Calculated properties

compound & symmetry & case & functional & remark & net magnetic moment [μB/atom] \\
\hline
trigonal CoCl$_2$ & P$\bar{3}$m1 & two-dimensional structure, layer count 1 & HSEsol & - & 1.00 \\
O1-CoO$_2$ & - & - & r2SCAN+rVV10 & - & 0.34 \\
hcp Co & P6$_3$/mmc & (0001) surface, 5.9 Å thin film & DFT (PBEsol) & - & 1.62 \\
Ir5CoAl6 & Cmmm & (010) surface, 6.4 Å film & DFT-LDA & - & 0.00 \\
B20 MnSi & - & (001) surface, 4.5 Å thin film & WC & - & 1.06 \\
KTiSe2 & R3m & (11-20) surface, 3.7 Å film & DFT (PBEsol) & - & 0.25 \\
VNbO4 & P21/c & (010) surface, 7.1 Å film & r2SCAN+D3(BJ) & - & 0.33 \\
Ag & - & (001) thin film, approximately 10 Å thick, with Fe on the outermost Ag sites & DFT-LDA & - & 1.23 \\
rhombohedral FeCo & R$\bar{3}$m & (11$\bar{2}$0) surface, 5.1 Å thin film & DFT (PBE) & - & 2.24 \\
cubic Fe & Fm$\bar{3}$m & (001) surface, 3.4 Å thin film & DFT-LDA & - & 2.61 \\
orthorhombic Cu$_2$CoTi & Pmmm & - & DFT (PBE) & - & 0.11 \\
rhombohedral NiPd$_2$Co & R3m & - & WC & - & 0.81 \\
monoclinic TaCrN$_2$ & Cm & (010) surface, 4.1 Å thin film & DFT (PBEsol) & not the ground state & 0.44 \\
HfVS4 & P2/c & sheet, 1 layer & r2SCAN+rVV10 & - & 0.17 \\
monoclinic Cu$_4$Co & C2/m & (100) surface, 3.6 Å thin film & DFT (PBEsol) & - & 0.38 \\
tetragonal AuCo & P4/mmm & (110) surface, 7.8 Å thin film & DFT (PBE) & - & 0.95 \\
monoclinic CoRuGeSi & P2$_1$ & (100) surface, 9.2 Å thin film & r2SCAN meta-GGA & - & 0.11 \\
tetragonal MnCaSi & P4/nmm & (100) surface, 9.8 Å thin film & DFT (PBE) & - & 0.75 \\
monoclinic MnBa$_2$O$_3$ & C2/c & (001) surface, 12.7 Å thin film & DFT (PBE) & not the ground state & 0.83 \\
monoclinic PtCo$_2$Fe & C2/m & - & DFT-LDA & - & 1.50 \\
Mn2Ru3 & Immm & (001) surface, 6.6 Å film & DFT (PBE) & not the ground state & 0.67 \\
cubic GaPtFeMn & F$\bar{4}$3m & (110) surface, 8.5 Å thin film & DFT (PBE) & - & 1.43 \\
orthorhombic Fe$_2$MoB$_4$ & Immm & - & WC & - & 0.20 \\
Co$_3$Ta & - & (0001) thin film, approximately 10 Å thick, with Ag on the outermost Co sites & DFT (PBE) & - & 0.10 \\
orthorhombic CrSBr & Pmmn & two-dimensional structure, thickness of 2 layers & r2SCAN+rVV10 & - & 1.00 \\
rhombohedral GeCrTe$_3$ & R$\bar{3}$ & two-dimensional structure, thickness of 2 layers & PBE+rVV10L+U & - & 0.60 \\
L12 FePd$_3$ & - & (111) surface, 11.0 Å thin film & DFT (PBE) & - & 1.06 \\
hexagonal Cu$_2$AgCo & P$\bar{6}$m2 & (11$\bar{2}$0) surface, 7.8 Å thin film & r2SCAN meta-GGA & - & 0.48 \\
monoclinic CrPSe$_4$ & C2/m & two-dimensional structure, thickness of 2 layers & DFT-LDA & - & 0.49 \\
monoclinic MnMgK$_2$F$_6$ & C2/m & - & DFT (PBE) & - & 0.50 \\
monoclinic VMn$_2$PO$_7$ & Cm & - & PBE+U & - & 0.91 \\
tetragonal MnLi$_2$Na$_4$Cl$_8$ & I4/mmm & - & HSE06 hybrid DFT & - & 0.33 \\